Computed values

Within rev-vdW-DF2, [CH3][N]1[SiH]2[N]([CH3])[C]12[CH3] adsorbed on Ni/Si-terminated NiSi(010) (axes b < a < c) (remark: a pose with a barely broken bond is lower; some starts fell apart, so it may be short-lived) is found to have a shortest bond from adsorbate Si to surface Ni of 2.22 Å, a shortest bond from adsorbate N to surface Si of 1.89 Å, a shortest bond from adsorbate C to surface Si of 2.04 Å, a longest C-N bond length within the adsorbate of 1.57 Å, a longest N-Si bond length within the adsorbate of 1.93 Å and a Si-H bond length within the adsorbate of 1.50 Å. SiH3SiHSiH3 on δ-Ni2Si(100) in the b < a < c setting, Ni-terminated, precovered with CO (5.7 nm⁻²) (1.05 nm² of surface per periodic cell) was studied in rev-vdW-DF2 (remark: the layer rearranges into a higher form than its reference, and a lower one may exist; an adsorbate has partly split), where its shortest bond from adsorbate Si to surface Ni equals 2.22 Å, its shortest bond from adsorbate H to surface Ni equals 1.68 Å, its shortest bond from adsorbate Si to surface Si equals 2.91 Å, its longest Si-H bond length within the adsorbate equals 1.59 Å and its longest Si-Si bond length within the adsorbate equals 2.73 Å.